First-principles data

LaCo2NiCu2 in Cccm | HSE06 (remark: doubtful: the average over energy may be far from the value at the Fermi level itself, and can even change the other way) | DOS near EF (about ±0.4 eV) 0.295 states/eV per atom
NaAgAl2S2Te2 in C2 | r²SCAN | atomic volume 26.3 Å3/atom
vanadium(IV) sulfide (VS2) in P63mc | HSE06+D3(BJ) | largest local magnetic moment (spin contribution) 1.140 μ_B
Pb3Sn2SeTe4 in R-3m | MACE-MPA-0 (machine-learned potential) | formation enthalpy -0.41 eV atom⁻¹
magnesium germanium diphosphide (MgGeP2) in I-42d, +1% biaxial strain in the (100) plane | HISS+SOC | lowest Γ-point phonon frequency excluding acoustic modes (imaginary reported as negative) 123.6 1/cm
Lu2ScBiO6 in R3 | r²SCAN | formation enthalpy -3.15 eV atom⁻¹
Ca2MoInN in P4/mmm | PET-OMat-S (machine-learned potential) | isotropic shear modulus μ (Hill approximation) 40.90 GPa | Hill Young's modulus EH 103.6 GPa | elastic tensor component C11 123.9 GPa | elastic tensor component C12 1.80 GPa | elastic tensor component C13 59.93 GPa | elastic tensor component C33 274.4 GPa
LaYSnSe in R3m | HSE06 | theoretical E_gap 0.00 eV
TaNi6In in P4/mmm | r²SCAN | lowest Γ-point phonon frequency excluding acoustic modes (imaginary reported as negative) 115.2 1/cm
W6SiAs in Pm-3, on the lattice of V6SiAs | BLYP | DOS near EF (about ±0.2 eV) 0.454 states/eV per atom
full-Heusler ScPd2Sn | OFR2 | formation enthalpy -0.86 eV atom⁻¹
MgZn2WP4 in I-42m | r²SCAN | formation enthalpy -0.20 eV atom⁻¹